{"formula": "a-SiO2 with 4.1 surface OH sites per nm²", "case": "band of the Hf-Cl stretch of Cl bonded to Hf (one mode per cell) at the reacting site before the step O-H* + (O)2HfCl2* → (O)3HfCl* + HCl (earlier: HfCl4 binds at O-H and loses Cl as HCl, then the grafted group loses Cl as HCl to another O-H), 1.5 nm² surface cell", "xc": "DFT-PBEsol", "remark": "one small patch, and a learned potential made the glass", "mean length of the bonds involved in the stretch [Å]": 2.305}
{"formula": "β-Si3N4(0001) covered with NH2 (6.0 nm⁻²) and NH (6.0 nm⁻²)", "case": "band of the N-H stretch of hydrogen-bonded NH2 bonded to Mo and Si (one mode per cell) at the reacting site after the step Mo(CO)6 → Mo(CO)5* + CO, 1.5 nm² surface cell", "xc": "r²SCAN+rVV10", "remark": "the product may have lower forms", "mean length of the bonds involved in the stretch [Å]": 1.025, "bond-projected interatomic force constant in Cartesian coordinates [eV/Å²]": 35.8, "H···N H-bond distance [Å]": 2.00}
{"formula": "clean Si(111)-2×2 with adatoms", "case": "band of the Si-H stretch of SiH bonded to three Si (one mode per cell) at the reacting site after the step GeH4(g) → GeH3* + H* (at an adatom and the nearest rest atom (bare Si and bare Si)), 1.5 nm² cell", "xc": "r²SCAN+rVV10", "remark": "the product may have lower forms", "mean length of the bonds involved in the stretch [Å]": 1.494, "bond-projected interatomic force constant in Cartesian coordinates [eV/Å²]": 15.9}
{"formula": "hydroxylated wurtzite ZnO(0001) slab carrying 5.6 bridging OH groups per square nanometer", "case": "band of the O-H stretch of OH bonded to Mo and Zn (one mode per cell) at the reacting site after the step O-H* + MoO2Cl2 → O-MoO2Cl* + HCl, 1.1 nm² surface cell", "xc": "r²SCAN+rVV10", "remark": "the slab has an unscreened polarization field; the product may have lower forms", "mean length of the bonds involved in the stretch [Å]": 0.966, "bond-projected interatomic force constant in Cartesian coordinates [eV/Å²]": 48.0}
{"formula": "a-HfO2 with 6.7 surface OH sites per nm²", "case": "band of the O-H stretch of OH bonded to two Hf (the 2nd highest in wavenumber of 3 such; 2 modes per cell), 1.2 nm² surface cell", "xc": "rev-vdW-DF2", "remark": "one small patch, and a learned potential made the glass", "mean length of the bonds involved in the stretch [Å]": 0.972}
{"formula": "hydroxylated α-Al2O3(0001), with 15.3 bridging OH per nm²", "case": "band of the Mo-F stretch of F bonded to Mo (mixed with the bend of OH bonded to two Al; the lower in wavenumber of 2 such; one mode per cell) at the reacting site before the step O-H* + O-MoF5* → (O)2MoF4* + HF (earlier: MoF6 binds at O-H and loses F as HF), 1.4 nm² cell", "xc": "DFT-PBEsol", "mean length of the bonds involved in the stretch [Å]": 1.895}
{"formula": "AlN(0001) with NH3 on one quarter of the topmost Al atoms and NH2 on all the others", "case": "band of the antisymmetric N-H stretch of hydrogen-bonded NH3 bonded to Al (3 modes per cell), 1.0 nm² surface cell", "xc": "DFT-PBEsol", "remark": "the slab has an unscreened polarization field", "mean length of the bonds involved in the stretch [Å]": 1.041}
{"formula": "otherwise hydrogen-terminated Ge(110) surface", "case": "band of the symmetric C-H stretch of CH3 bonded to Si (one mode per cell) at the reacting site after the step SiH3CH3(g) → SiH2CH3* + H* (at two bonded surface atoms (bare Ge and bare Ge)), 1.4 nm² surface cell", "xc": "r²SCAN+rVV10", "remark": "the product may have lower forms", "mean length of the bonds involved in the stretch [Å]": 1.093, "bond-projected interatomic force constant in Cartesian coordinates [eV/Å²]": 30.3}